Computed values

Formula	Case	Functional	Remark	Mean length of the stretching bonds [Å]
a-SiO2 (4.1 OH/nm²)	band of the Si-O stretch of OH bonded to Si (mixed with the antisymmetric Si-O stretch of O bonded to two Si; the lower in wavenumber of 2 such; 2 modes per cell) at the reacting site after the step O-H* + O-SiMe2(NMe2)* → (O)2SiMe2* + HNMe2 (earlier: SiMe2(NMe2)2 binds at O-H and loses NMe2 as HNMe2), 1.5 nm² cell	rev-vdW-DF2	one small patch, and a learned potential made the glass; the product may have lower forms	1.625